| Crystal | Case | Theory | Remark | Segregation energy relative to the equivalent site in bulk RuAl (negative if bound), most stable site [eV] |
|---|---|---|---|---|
| Co substituting for Al at the Σ7 (321)[-111] symmetric tilt grain boundary in CsCl-type RuAl | 1.0 solute atoms per nm² | RPBE | not checked against measurements | -0.44 |